Calculated properties

Calculations on a single Co adatom on Al(111) with Bi in a quarter of its top layer with transition-state theory on r²SCAN+rVV10 (remark: not checked against measurements; the search for paths was incomplete; a lower route may have been missed; the adatom is metastable, as it's lower once it enters or rearranges the surface; the adatom is partly embedded, or the surface buckles under it; the added element's arrangement is assumed; the prefactor is assumed, and may be tenfold off) yield a kex per path, adatom ↔ surface atom (T = 25 °C) of 1.4e+10 s⁻¹, a kex per path, adatom ↔ surface atom (T = 100 °C) of 5.9e+10 s⁻¹ and a kex per path, adatom ↔ surface atom (T = 250 °C) of 3.3e+11 s⁻¹.